Calculated properties

## Hf3SnO8 (space group I-42m)
PET-OMat-S (machine-learned potential) results
remark: doubtful: the cell and its end members may not have kept one structure
energy of mixing from HfO2 and SnO2 in the P42/nmc structure: -2.721 meV/atom